* free-standing slab model of the (011) surface of polar orthorhombic Pmn2_1 HfO2 containing 5 cation layers, 3.4 × 5.1 × 3.8 Å cell setting, extra F⁻ on the positive side and F in place of O on the negative side, 1 each per 43 Å² cell: r2SCAN+rVV10 (remark: not checked against measurements; it may have no barrier to the lower form; only metastable) polar displacement at the film centre normalised to bulk, projected on the bulk polarisation direction 86 %, magnitude of the in-plane relative cation–anion displacement in the middle of the slab 0.168 Å, mid-slab polar offset of cations from anions in the direction of the positive surface 0.213 Å
* substrate-free Hf0.5Zr0.5O2 film with a thickness of 8 cation layers, cut parallel to the (101) plane of the polar Pca21 crystal, polar axis [001], Hf planes alternating with Zr planes, O → 2 F substitution at a coverage of 3 per 37 Å² on each surface: r2SCAN+rVV10 (remark: not checked against measurements) polar displacement at the film centre normalised to bulk, projected on the bulk polarisation direction 67 %, magnitude of the in-plane relative cation–anion displacement in the middle of the slab 0.172 Å, mid-slab polar offset of cations from anions in the direction of the positive surface 0.103 Å